DFT results

With r2SCAN+rVV10, we obtain for the (112̄0) face of ordered Sn₀.₂₅Ge₀.₇₅ in R3m, No. 160 (H-capped slab of thickness 8.5 Å) an electron affinity of 3.8 eV.
Calculations on neutral interstitial arsenic (Asᵢ) in AlAsGaP in Pmm2, No. 25 (32-atom cell, μi = μi(pure element)) with r2SCAN (remark: doubtful: it includes the strain energy of another functional's geometry) yield a formation energy of 3.9 eV.
Experimentally, BrKO3 (R3m) has a = 6.015, c = 8.142 Å (KBrO3 type) and a density of 3.27 g/cm³. Calculations on BrKO₃ in R3m, No. 160 with PBEsol yield a lattice constant a of 5.924 Å, a lattice constant c of 8.278 Å, a density of 3.307 g/cm³, a mean distance to the nearest neighbour of 1.908 Å and a shortest distance between two atoms of 1.675 Å.
With PBE, we obtain for the (101̄0) face of NiAs-type CrSb in P6₃/mmc, No. 194 (10.4 Å slab) a work function of 4.8 eV.